DFT results

## N_O in amorphous In-Ga-Zn-O (In:Ga:Zn = 1:3:2), O site, bond lengths before defect formation: 1.84 Å to Ga, 1.89 Å to Zn, 2.16 Å to In, εF at CBM, vs. ½N2 and ½O2
HSE06 (relaxed in HSE06) results
remark: a learned potential made the glass; not checked against measurements, and a related check on crystals missed; one site in one model; may include the glass's own relaxation
formation energy in charge state +1: 5.92 eV
formation energy in charge state 0: 4.46 eV
formation energy in charge state -1: 3.68 eV

## α-Si3N4 in No. 159, Au_Si, 6c Wyckoff site, 4 N neighbors, mean distance 1.74 Å
HSE06 results
shortest Au–N separation, defect charge -1: 1.99 angstrom
off-centre displacement of the Au atom at charge -1: 0.37 angstrom
shortest Au–N separation, defect charge -2: 2.02 angstrom
off-centre displacement of the Au atom at charge -2: 0.38 angstrom
shortest Au–N separation, defect charge -3: 2.03 angstrom
off-centre displacement of the Au atom at charge -3: 0.85 angstrom

## (110) face of silicon in which every outermost atom carries one hydrogen atom, PH3 adsorbed, 1.25 nm² periodic slab, gas held at 10 Pa
transition-state theory on r2SCAN+rVV10 results
remark: not checked against measurements
base-10 logarithm of the equilibrium fractional coverage of the intact adsorbate at 250 °C, without reactions: -8.5

## a-In–Ga–Zn–O with cation ratio In:Ga:Zn = 1:3:6, O atom (bonded to 1 In, 1 Ga and 2 Zn at 1.90 to 2.47 Å), pristine, quenched model 4
r2SCAN results
remark: such values missed their lab check; a learned potential made the glass
¹⁷O quadrupole coupling C_Q (eQV_zz/h): 1.64 MHz
ηQ: 0.87

## aqueous [Fe(NH3)3(H2O)3]³⁺ ion, octahedral coordination, spin sextet
ωB97M-V/SMD//B3LYP-D4 with no outer waters results
lowest Wiberg bond order from Fe to ammonia: 0.31
highest Wiberg bond order from Fe to ammonia: 0.32
Wiberg index of the iron–water bond: 0.21

## clean rhodium (111) surface, ordered monolayer of the thiol C18H38S (R-SH → RS* + ½ H2, R = octadecyl), 2-molecule cell, 4.6 molecules/nm²
rev-vdW-DF2 results
remark: this kind of calculation missed its lab check
monolayer thickness (top atom of the uncoated surface to top atom of the molecules, excluding H): 20.6 angstrom

## samarium-doped Hf0.5Zr0.5O2, antipolar orthorhombic phase (Pbca), 18.8% of cation sites doped, 4.69% of oxygen sites vacant as compensation, fully relaxed, single Hf13Zr13Sm6O61 SQS
r2SCAN+rVV10 results
remark: not checked against measurements; the antipolar phase is strongly distorted
smallest pseudocubic lattice constant: 5.121 angstrom
intermediate pseudocubic lattice parameter: 5.164 angstrom
longest edge of the pseudocubic cell: 5.248 angstrom

## amorphous InGaZnO4 of low density (5.53 g/cm³), O atom (of a hydroxyl; neighbours Zn at 2.03 Å (which has 4 O), Zn at 2.05 Å (4 O), In at 2.47 Å (6 O); H at 0.968 Å; 0.97 Å from the defect) at interstitial H (charge +1; as a hydroxyl; nearest metals Zn at 2.5 Å, Zn at 2.5 Å, In at 2.8 Å, Zn at 3.4 Å and In at 3.5 Å)
r2SCAN results
remark: such values missed their lab check; a learned potential made the glass
¹⁷O quadrupole coupling C_Q (eQV_zz/h): -6.77 MHz
ηQ: 0.33

## polar orthorhombic (Pca21) ZrO2 with Ca on 3.12% of the cation sites and compensating vacancies on 1.56% of the O sites, (001) film at -3% biaxial strain, one quasi-random Zr31CaO63 cell, single domain, axis 1 the long one and 3 along the polarization as counted from fluorite
PBEsol results
remark: not checked against measurements
stress-form piezoelectric constant (e31): -0.13 C m⁻²
stress-form piezoelectric constant (e32): -2.12 C m⁻²
stress-form piezoelectric constant (e15): 0.07 C m⁻²
stress-form piezoelectric constant (e24): 0.91 C m⁻²

## amorphous InZnO_x (In/Zn = 1/3), Zn atom (bonded to 4 O; 3.91 Å from the defect) at interstitial H (charge +1; as a hydroxyl; nearest metals Zn at 2.4 Å, Zn at 2.5 Å, Zn at 2.6 Å, In at 2.7 Å and Zn at 2.8 Å)
r2SCAN results
remark: not checked against measurements; a learned potential made the glass; includes a lasting rearrangement of the glass; without the cell's charged background, about 0.2 eV higher per unit of positive charge; with the core hole its sign may differ
initial-state Zn 1s core-level shift (CLS) from the mean Zn binding energy in the defect-free film: 0.06 eV
initial-state ΔBE(Zn 1s) vs. the same atom without the defect: 0.01 eV

## AlH(CH3)Cl adsorbed on Al-terminated RuAl(100)
rev-vdW-DF2 results
shortest bond from adsorbate Al to surface Al: 2.58 angstrom
d(Al_ads–Ru_surf), shortest: 2.59 angstrom
d(Cl_ads–Al_surf), shortest: 2.42 angstrom
d(H_ads–Al_surf), shortest: 1.76 angstrom
intramolecular Al–C bond length of the adsorbed species: 1.98 angstrom
intramolecular C–H bond length of the adsorbed species: 1.10 angstrom

## (111)-oriented diamond with hydrogen termination (one H per topmost C), band of the C-H stretch of CH bonded to three C (4 modes per cell) at the reacting site after the step C-H* + MoO2Cl2 → C-MoO2Cl* + HCl, computational cell 0.9 nm² in area
PBEsol results
remark: the product may have lower forms
average length of the bonds undergoing the stretching vibration: 1.110 angstrom